crystal	space group	case	theory	remark	result
TaNbV3	No. 8	-	r2SCAN	-	avg. distance from Nb to its 8 NNs 2.752 Å; avg. distance from V to its 8 NNs 2.677 Å
FrAlS2	C2/c	-	PBEsol	without LO-TO splitting	top zone-centre optical mode 514 cm-1
NiPtGe	No. 216	-	PBEsol	-	enthalpy of formation -0.3 eV/atom
Cu2CdTiS2Se2	No. 42	-	LDA	-	electron effective mass m* 0.81 m0
bismuth oxyselenide	No. 139	+3% biaxial strain parallel to (100)	PBEsol	-	lowest zone-center optical phonon frequency (negative if imaginary) -26.43 cm-1
CuNiGe3O8	Cm	-1.5% biaxial strain in the (100) plane	PET-OMat-S (machine-learned potential)	-	E_strained − E_unstrained 5.772 meV atom⁻¹; average in-plane stress (tensile positive) -5.865 GPa
ZnIr2Te4	Fd-3m	-	LDA	-	V/N 25 A^3/atom
NaCu3Se2	No. 164	-	mBJ	-	calculated band gap Eg 1.6 eV
yttrium pyrogermanate	No. 12	+2% biaxial strain parallel to (001)	CHGNet 0.3.0+D3(BJ) (machine-learned potential)	without LO-TO splitting	top zone-centre optical mode 852 cm-1
HfTi2Zn	P4/mmm	-	r2SCAN	doubtful	⟨vF⟩ 2.098 10⁵ m/s
TiSi3C4	No. 25	-0.5% biaxial strain parallel to (001)	LDA	-	E_strained − E_unstrained 0.592 meV atom⁻¹; average in-plane stress (tensile positive) -1.783 GPa
In2BP3	No. 119	(001) biaxial strain, ε∥ = -1.5%, ε⊥ = 0	r2SCAN	-	E_strained − E_unstrained 5.483 meV atom⁻¹; average in-plane stress (tensile positive) -2.877 GPa
Co8Al3C	No. 89	lattice parameters set to W8Al3C values	r2SCAN	-	total magnetic moment per atom 1.1 μB per atom
Mn3Zn2Al	Cmmm	-	PBEsol	-	incompressibility 133 GPa
Zr3Se3S2Te	No. 1	-	rVV10	-	lowest zone-center optical phonon frequency (negative if imaginary) 59.76 cm-1
copper(III) fluoride	No. 12	(001) biaxial strain, ε∥ = -2.4%, ε⊥ = 0	PET-OMat-S+D3(BJ) (machine-learned potential)	without LO-TO splitting	top zone-centre optical mode 504 cm-1
half-Heusler LiMgP	-	-	r2SCAN	-	isotropic average of the lattice thermal conductivity tensor at 300 K 12.63 W/(m K); Tr(κL)/3 at 300 K with zero isotopic mass variance 13.11 W/(m K)
KCsO	No. 129	-	LDA	without LO-TO splitting	top zone-centre optical mode 363 cm-1
iron tetrafluoride	No. 65	uniaxial strain ε = -0.75% along [100]	r2SCAN	not the ground state	largest local magnetic moment (spin contribution) 3.190 Bohr magnetons
MgCa2S3	No. 71	-	LDA	-	hole effective mass (harmonic mean over directions) 0.476 m0
vanadium dioxide	No. 225	lattice parameters set to CrO2 values	PBEsol+U+SOC	-	DOS within ~0.2 eV of EF 0.604 states/eV per atom; largest local magnetic moment (spin contribution) 1.238 Bohr magnetons; maximum absolute site-resolved orbital moment m_orb 0.036 Bohr magnetons
TaNb4N5	No. 187	-	HSE06	-	V/N 11 A^3/atom
Mg3Y4Al	P4/mmm	-	PBEsol	-	DOS within ~0.2 eV of EF 0.959 states/eV per atom; arithmetic mean of the Voigt and Reuss shear moduli 26.74 GPa; Young's modulus E in the Hill approximation 67.82 GPa; stiffness matrix element C11 65.87 GPa; stiffness matrix element C12 37.02 GPa; stiffness matrix element C13 43.09 GPa
TiRh3	Pm-3m	-3% uniaxial strain along [001]	PET-OMAD-S (machine-learned potential)	-	E_strained − E_unstrained 9.012 meV atom⁻¹; uniaxial stress (tension positive) -6.822 GPa
Ta2PtGa3	No. 166	-	BEEF-vdW	doubtful: it includes the strain energy of another functional's geometry	enthalpy of formation -0.3 eV/atom
In2Ga3As4Sb	No. 8	-	r2SCAN+D3(BJ)-ATM	-	enthalpy of formation -0.4 eV/atom
CdHg5S4Te2	No. 156	uniaxial strain ε = +3% along [11-20]	SOGGA	without LO-TO splitting	top zone-centre optical mode 273 cm-1
MgZrIn6	No. 123	-	PET-MAD-S 1.6 (machine-learned potential)	-	V/N 23 A^3/atom
MgHg4STe4	No. 119	-0.75% biaxial strain parallel to (001)	r2SCAN	-	V/N 33 A^3/atom
NbOClBr2	No. 5	uniaxially strained by -2.4% along [100], zero transverse strain	rVV10	-	calculated Eg (direct) 1.873 eV
Zr2TiO	No. 15	-	HSE06	-	calculated band gap Eg 0.0 eV
orthorhombic lanthanum tantalate	-	+1.5% biaxial strain parallel to (100)	r2SCAN	-	lowest zone-center optical phonon frequency (negative if imaginary) 65.18 cm-1